Calculated properties

* O vacancy filled by one H in amorphous InGaZnO4, Zn–H–Ga bridge in charge state -1, Zn–H 1.58 Å, H–Ga 1.96 Å, min. H···O separation 2.41 Å: DFT (r2SCAN) (remark: a learned potential made the glass; this method's wavenumbers just missed their lab check) ω_max of H (harmonic) 1717 cm-1, Bader charge of the hydrogen atom -0.44 e